Relaxed structures from a DFT study of N on O's site near the interface of SiO2 on the polar faces of GaN

They can include metastable forms and reference structures, such as a clean host or a free molecule. Learned potentials proposed many of the starting structures, and made any amorphous part.

A periodic cell (Ga158H12N151O145Si66, net moment 1 μB), relaxed in HSE06:
532
Lattice="11.0371 11.4701 0 -11.9201 11.4701 0 0.483 -0.349 25.1699" pbc="T T T"
N -9.175 8.859 0.448
N 2.306 8.863 0.439
N -3.019 7.219 0.514
N -3.462 18.687 0.515
N -6.885 11.124 0.62
N 4.594 11.128 0.617
N -2.096 4.197 0.709
N 3.224 5.745 0.722
N 0.12 6.494 0.725
N -6.068 8.022 0.7
N 5.411 8.023 0.698
N -2.54 15.666 0.708
N 2.781 17.214 0.727
N -0.323 17.962 0.728
N -0.766 9.577 0.83
N 1.452 11.943 0.85
N -5.674 16.361 0.752
N 5.807 16.363 0.755
N -1.211 21.045 0.835
N -1.167 1.201 0.915
N 1.01 3.48 0.858
N -3.759 10.362 0.856
N 7.719 10.365 0.858
N -10.031 11.94 0.858
N -1.608 12.67 0.913
N -4.725 13.406 0.909
N 6.755 13.408 0.909
N 0.568 14.95 0.858
N -7.811 14.201 0.974
N 3.669 14.203 0.975
Ga -7.406 9.359 1.229
Ga 4.072 9.361 1.224
Ga -3.465 5.446 1.27
Ga 1.882 7.077 1.268
Ga -1.223 7.749 1.259
Ga -4.281 8.557 1.332
Ga 7.198 8.558 1.332
Ga -10.45 10.099 1.324
Ga 1.032 10.101 1.317
Ga -3.909 16.915 1.269
Ga 1.439 18.543 1.273
Ga -1.667 19.217 1.261
Ga -2.502 2.446 1.443
Ga 2.763 4.007 1.441
Ga -0.355 4.753 1.368
Ga 4.997 6.213 1.377
Ga -5.162 11.594 1.396
Ga 6.317 11.597 1.396
Ga -8.202 12.364 1.362
Ga 3.277 12.365 1.364
Ga -2.945 13.914 1.442
Ga 2.321 15.476 1.443
Ga -0.799 16.221 1.37
Ga 4.555 17.683 1.379
Ga 0.563 1.715 1.504
Ga -2.023 10.9 1.498
Ga 9.455 10.901 1.5
Ga 0.122 13.183 1.501
Ga -6.043 14.667 1.531
Ga 5.437 14.668 1.532
N -1.23 7.786 3.246
N -7.39 9.326 3.226
N 4.089 9.328 3.224
N -1.672 19.255 3.248
N -0.334 4.734 3.324
N -3.422 5.506 3.259
N -6.495 6.266 3.318
N 4.983 6.266 3.316
N 1.897 7.058 3.25
N -4.292 8.545 3.283
N 7.187 8.545 3.283
N -10.459 10.079 3.285
N 1.02 10.08 3.28
N -8.244 12.37 3.339
N 3.234 12.37 3.339
N -0.777 16.203 3.325
N -3.864 16.976 3.258
N 1.454 18.526 3.254
N 0.581 1.687 3.423
N -2.529 2.449 3.394
N 2.764 3.988 3.373
N -2.063 10.855 3.42
N 9.416 10.855 3.422
N -5.171 11.6 3.353
N 6.308 11.6 3.353
N 0.139 13.157 3.421
N -2.971 13.918 3.393
N -6.055 14.671 3.443
N 5.424 14.671 3.443
N 2.322 15.458 3.374
Ga 3.213 5.781 3.949
Ga 0.118 6.533 3.904
Ga -2.974 7.27 3.938
Ga -6.068 8.058 3.925
Ga 5.411 8.059 3.924
Ga -9.133 8.825 3.934
Ga 2.346 8.826 3.931
Ga -0.738 9.55 3.946
Ga -0.325 18.002 3.906
Ga -3.416 18.74 3.939
Ga -1.18 21.019 3.949
Ga -1.193 1.18 4.026
Ga 0.997 3.484 3.998
Ga -2.106 4.251 3.965
Ga -5.165 5.007 3.982
Ga -3.845 10.323 3.972
Ga 7.634 10.324 3.973
Ga -6.938 11.088 3.964
Ga 4.541 11.088 3.963
Ga -10.012 11.856 3.967
Ga 1.467 11.855 3.966
Ga -1.634 12.649 4.024
Ga -4.732 13.38 4.012
Ga 6.747 13.381 4.012
Ga -7.84 14.159 4.005
Ga 3.639 14.16 4.005
Ga 0.555 14.953 3.998
Ga -2.549 15.72 3.965
Ga -5.607 16.477 3.981
Ga 2.771 17.25 3.951
N 0.995 3.468 5.928
N -2.11 4.251 5.914
N -5.176 5.008 5.927
N 3.226 5.769 5.894
N 0.125 6.527 5.876
N -2.975 7.282 5.9
N -6.055 8.055 5.896
N 5.423 8.055 5.896
N -9.131 8.832 5.894
N 2.348 8.833 5.892
N -0.733 9.561 5.898
N -3.845 10.327 5.926
N 7.633 10.327 5.927
N -6.936 11.093 5.926
N 4.543 11.094 5.926
N -10.028 11.855 5.919
N 1.451 11.856 5.918
N -4.749 13.391 5.947
N 6.731 13.391 5.946
N 0.553 14.937 5.928
N -2.553 15.721 5.915
N -5.618 16.478 5.927
N 2.784 17.239 5.896
N -0.318 17.997 5.878
N -3.417 18.751 5.901
N -1.175 21.031 5.9
N -1.636 12.638 5.97
N 9.843 12.638 5.971
N -7.846 14.169 5.953
N 3.633 14.169 5.954
Ga -0.333 4.737 6.528
Ga 1.904 7.043 6.502
Ga -1.21 7.795 6.534
Ga -2.066 10.823 6.542
Ga 9.413 10.823 6.543
Ga -2.983 13.927 6.535
Ga 8.496 13.928 6.535
Ga -0.776 16.207 6.529
Ga 1.462 18.513 6.503
Ga -1.652 19.265 6.536
Ga 0.593 1.677 6.564
Ga 2.748 4 6.554
Ga -3.427 5.514 6.59
Ga 4.981 6.276 6.569
Ga -4.293 8.55 6.567
Ga 7.185 8.551 6.567
Ga -7.369 9.314 6.572
Ga 4.11 9.315 6.571
Ga 1.013 10.085 6.571
Ga -5.167 11.603 6.565
Ga 6.312 11.603 6.565
Ga -8.272 12.368 6.553
Ga 3.207 12.367 6.553
Ga 0.151 13.147 6.563
Ga -6.065 14.692 6.554
Ga 5.415 14.692 6.553
Ga 2.306 15.47 6.554
Ga -3.87 16.984 6.591
Ga 4.54 17.746 6.57
Ga 0.571 21.555 6.572
N 1.925 7.046 8.429
N 1.483 18.516 8.431
N 0.605 1.669 8.519
N 2.715 4.012 8.494
N -0.34 4.716 8.471
N 4.986 6.273 8.532
N -1.218 7.799 8.488
N -4.283 8.557 8.531
N 7.195 8.557 8.531
N -7.354 9.315 8.546
N 4.125 9.316 8.546
N 1.013 10.092 8.546
N -2.046 10.81 8.491
N 9.433 10.81 8.492
N -5.158 11.609 8.52
N 6.321 11.609 8.52
N -8.28 12.372 8.503
N 3.199 12.372 8.504
N 0.163 13.139 8.519
N -3.001 13.925 8.462
N 8.478 13.926 8.461
N -6.079 14.701 8.501
N 5.4 14.7 8.499
N 2.273 15.482 8.493
N -0.783 16.186 8.471
N 4.545 17.743 8.532
N -1.66 19.269 8.489
N 0.572 21.563 8.548
N -3.449 5.51 8.552
N -3.892 16.98 8.554
Ga 0.156 6.521 8.996
Ga -1.654 12.643 9.007
Ga 9.825 12.644 9.007
Ga -0.286 17.991 8.997
Ga -2.109 4.222 9.123
Ga 2.331 8.796 9.136
Ga -6.935 11.133 9.117
Ga 4.545 11.134 9.118
Ga -4.759 13.419 9.124
Ga 6.721 13.42 9.124
Ga -7.873 14.199 9.057
Ga 3.606 14.2 9.055
Ga -2.551 15.692 9.124
Ga 1.889 20.266 9.137
Ga 0.973 3.461 9.181
Ga 3.211 5.774 9.173
Ga -2.969 7.284 9.193
Ga -6.019 8.025 9.2
Ga 5.459 8.026 9.2
Ga -0.733 9.543 9.202
Ga -3.807 10.341 9.159
Ga 7.672 10.341 9.16
Ga -10.015 11.866 9.223
Ga 1.464 11.866 9.221
Ga 0.531 14.931 9.179
Ga -5.66 16.456 9.238
Ga 5.821 16.456 9.236
Ga 2.77 17.244 9.172
Ga -3.412 18.754 9.194
Ga -1.174 21.014 9.202
N 0.22 6.521 10.861
N -1.689 12.655 10.883
N 9.79 12.655 10.882
N -7.936 14.23 10.94
N 3.543 14.23 10.938
N -0.224 17.991 10.862
N -2.125 4.208 11.06
N 3.224 5.767 11.096
N 2.372 8.803 11.082
N -3.739 10.37 11.105
N 7.74 10.37 11.106
N -6.948 11.151 11.097
N 4.533 11.153 11.101
N -4.8 13.428 11.071
N 6.681 13.429 11.071
N -2.569 15.677 11.061
N 2.782 17.237 11.094
N 1.929 20.272 11.085
N 0.894 3.43 11.203
N -2.971 7.271 11.17
N -5.997 8.052 11.218
N 5.482 8.054 11.218
N -0.689 9.486 11.241
N 0.451 14.901 11.2
N 5.773 16.427 11.248
N -3.414 18.742 11.171
N -1.131 20.957 11.243
N -9.993 11.876 11.277
N 1.486 11.878 11.278
N -5.71 16.429 11.254
Ga -7.352 9.342 11.459
Ga 4.126 9.343 11.46
Ga -0.378 4.844 11.597
Ga -0.822 16.314 11.597
Ga 0.432 1.574 11.693
Ga -1.133 7.596 11.66
Ga -1.942 10.908 11.666
Ga 9.538 10.911 11.664
Ga -5.124 11.631 11.685
Ga 6.357 11.632 11.688
Ga -8.176 12.518 11.724
Ga 3.303 12.52 11.724
Ga -0.009 13.045 11.686
Ga -3.002 13.885 11.651
Ga 8.479 13.887 11.651
Ga -6.205 14.59 11.716
Ga 5.275 14.591 11.714
Ga -1.576 19.067 11.66
Ga 2.713 3.999 11.781
Ga -3.461 5.45 11.765
Ga 1.891 7.002 11.774
Ga 2.271 15.469 11.778
Ga -3.905 16.921 11.764
Ga 1.449 18.471 11.774
Ga -4.21 8.622 11.873
Ga 7.268 8.623 11.875
Ga 1.094 10.034 11.914
Ga 0.652 21.505 11.916
Ga 4.905 6.274 11.958
Ga 4.468 17.739 11.952
O -0.854 6.042 13.049
O -1.299 17.511 13.05
O -0.969 11.796 13.169
O 10.528 11.814 13.165
O -7.048 13.524 13.199
O 4.432 13.53 13.197
H 2.725 3.933 13.31
H 1.674 6.948 13.289
H 2.278 15.401 13.308
H 1.225 18.41 13.287
O -5.286 11.309 13.424
O 6.214 11.327 13.43
O -2.976 13.465 13.413
O 8.513 13.47 13.414
O -3.292 5.303 13.554
O -3.739 16.777 13.553
O -4.077 8.952 13.663
O 7.399 8.955 13.664
O -10.002 9.771 13.662
O 1.488 9.768 13.656
O 4.756 6.429 13.781
O 4.34 17.852 13.777
Si -1.874 5.578 14.239
Si -2.099 12.4 14.236
Si 9.393 12.408 14.234
Si -2.32 17.046 14.239
Si -4.413 10.367 14.382
Si 7.082 10.374 14.384
O -2.993 11.133 14.728
O 8.513 11.127 14.716
Si -6.972 13.885 14.806
Si 4.507 13.897 14.802
O 3.58 10.609 14.942
O -5.872 15.096 14.882
O 5.609 15.105 14.878
O 2.705 19.537 14.916
O -1.334 4.253 14.964
O 3.094 8.06 14.992
Si -9.103 9.486 14.951
Si 2.38 9.506 14.954
O -7.94 10.626 14.982
O -1.784 15.719 14.962
Si 3.905 6.67 15.132
Si 3.478 18.134 15.112
O 2.817 5.462 15.316
O -1.863 6.822 15.274
O -8.421 14.367 15.331
O 3.058 14.382 15.326
O 2.366 16.947 15.307
O -2.307 18.288 15.277
O -1.339 13.149 15.447
O -0.896 1.682 15.454
O 0.976 3.492 15.688
O -5.377 10.237 15.69
O 6.127 10.261 15.7
O -6.501 12.657 15.73
O 4.971 12.667 15.726
O 0.53 14.967 15.678
Si -0.591 3.203 15.933
Si 2.487 4.008 15.933
Si -1.035 14.669 15.927
Si 2.04 15.489 15.922
O -4.111 5.832 16.035
Si -6.739 11.069 15.978
Si 4.75 11.076 15.964
O -4.552 17.288 16.035
Si -5.149 15.765 16.171
Si 6.33 15.778 16.166
O 1.524 9.685 16.301
O 1.076 21.023 16.304
Si -2.958 6.932 16.442
Si -3.408 18.393 16.443
O -6.701 6.765 16.526
O 4.78 6.76 16.537
O -3.283 8.509 16.67
O 8.179 8.497 16.671
O -4.026 14.745 16.71
O 7.454 14.758 16.703
O -1.023 9.961 16.792
O -1.431 21.312 16.859
O -6.3 15.893 17.307
O 5.179 15.903 17.302
O -1.14 3.337 17.468
O 2.619 4.1 17.516
Si 9.013 9.627 17.495
Si -2.467 9.669 17.469
Si 0.439 9.688 17.47
O -7.21 10.79 17.497
O 4.248 10.8 17.475
O -1.579 14.8 17.465
O 2.169 15.587 17.505
Si 0.04 21.042 17.512
O -3.426 10.948 17.689
O 8.109 10.954 17.684
Si 4.821 17.394 17.847
Si 5.266 5.914 17.854
O -2.373 6.45 17.867
O -2.81 17.913 17.866
Si -2.667 3.19 18.044
Si -3.105 14.652 18.047
N 0.479 8.136 18.221
O 0.084 19.62 18.308
O -10.589 10.778 18.531
O 0.822 10.903 18.497
O -4.886 6.416 18.683
O 6.598 6.406 18.686
O -3.348 13.268 18.825
O 8.122 13.275 18.817
Si 2.751 4.834 18.928
O 4.06 5.796 18.916
Si 2.301 16.324 18.915
O 3.613 17.281 18.907
O -2.019 9.235 18.977
O 9.371 9.183 19.016
Si -7.04 11.266 19.033
Si 4.439 11.271 19.012
Si -3.926 11.773 19.003
Si 7.567 11.772 18.989
O -3.132 4.345 19.091
Si -3.356 5.952 19.056
O 5.979 11.722 19.149
O -3.565 15.81 19.093
Si -3.79 17.417 19.06
O -5.509 11.743 19.192
O 1.011 17.252 19.216
O 1.459 5.745 19.252
O -7.944 12.588 19.282
O 3.547 12.6 19.279
Si 0.987 7.253 19.604
Si 0.544 18.751 19.6
O 2.473 15.106 19.939
O 2.923 3.619 19.952
O -7.451 10.017 20.008
O 4.029 10.02 19.985
Si -10.731 11.31 20.061
Si 0.74 11.342 20.058
O 2.296 7.987 20.214
O 1.822 19.492 20.249
O 1.641 1.377 20.287
O -3.324 11.056 20.329
O 8.153 11.075 20.336
O 1.227 12.86 20.337
Si -8.796 13.535 20.289
Si 2.703 13.556 20.29
O -2.889 6.611 20.446
Si -2.025 10.108 20.353
Si 9.427 10.091 20.361
O -0.783 11.118 20.532
O 10.695 11.078 20.494
O -3.323 18.072 20.451
O -0.257 7.113 20.654
O -0.697 18.597 20.651
Si 2.869 9.334 20.904
Si -8.61 9.351 20.941
O -9.796 10.441 21.043
O 1.664 10.403 20.981
Si -1.723 7.35 21.29
Si -2.161 18.823 21.293
O -2.007 8.936 21.448
O -2.457 20.406 21.474
O -7.964 13.635 21.667
O 3.561 13.672 21.651
O 3.236 8.909 22.436
O -6.564 11.507 22.356
O 4.91 11.516 22.358
O -8.236 8.918 22.467
O -1.837 6.756 22.815
Si -7.089 12.943 22.812
Si 4.402 12.96 22.81
O -2.275 18.226 22.82
O -5.751 8.962 23.428
O 5.719 8.967 23.427
O 4.933 4.498 23.503
O 1.132 7.656 23.524
O 4.49 15.961 23.512
O 0.692 19.117 23.529
O -1.682 2.244 23.625
O -3.109 4.423 23.65
O -0.417 4.612 23.553
O 2.337 5.05 23.569
O -5.886 13.721 23.577
O -2.128 13.71 23.626
O 5.609 13.723 23.581
O -3.555 15.887 23.647
O -0.861 16.077 23.553
O 1.895 16.514 23.574
O 1.124 1.181 23.75
O -4.506 6.57 23.667
O 6.973 6.573 23.665
O 0.68 12.653 23.747
O 4.274 6.924 23.818
O -3.16 8.642 23.835
O 8.314 8.642 23.843
Si 2.308 8.703 23.77
Ga -5.873 10.701 23.799
O -1.569 10.654 23.844
Ga 5.606 10.706 23.796
O 9.909 10.656 23.847
O -4.13 11.226 23.828
O 7.35 11.227 23.827
O 3.833 18.389 23.82
Si 1.86 20.168 23.788
Ga 0.776 5.905 23.936
Si -2.953 7.056 23.945
O -9.814 10.2 23.882
O 1.689 10.213 23.862
O 3.254 12.539 23.946
Ga 0.332 17.369 23.938
Si -3.394 18.528 23.946
O -8.219 12.507 23.96
Ga -5.315 15.48 23.97
Ga 6.169 15.484 23.973
Ga -0.622 0.897 24.111
Si -1.68 3.78 24.056
Si 3.784 5.393 24.097
Si -5.742 7.562 24.102
Si 5.737 7.566 24.1
Ga -1.064 12.366 24.108
Si -2.125 15.247 24.055
Si 3.342 16.859 24.101
Si -3.033 10.171 24.259
Si 8.446 10.172 24.262
Si -9.601 11.748 24.271
Si 1.884 11.759 24.262
H 1.502 3.075 25.006
H -0.342 9.349 24.986
H 1.062 14.547 25.006
H -0.783 20.818 24.99
H -4.271 13.021 25.054
H 7.208 13.025 25.055
H -7.248 13.868 25.13
H 4.228 13.869 25.131
